DFT results

* CuTe(001)/GaGeTe(0001) stack: r2SCAN+rVV10 (remark: this method failed a lab check: work of separation) W_sep 0.240 J/m2